crystal & space group & theory & remark & incompressibility [GPa] \\
\hline
zirconium molybdenum sulfide ZrMoS$_4$ & P$\bar{6}$m2 & GFN1-xTB (tight binding) & doubtful: it relaxed to a cell whose proportions differ from the given one's by over 8% & 53 \\
tin platinum sulfide SnPtS$_4$ & P2/m & SevenNet-l3i5+D3(BJ) (machine-learned potential) & - & 43 \\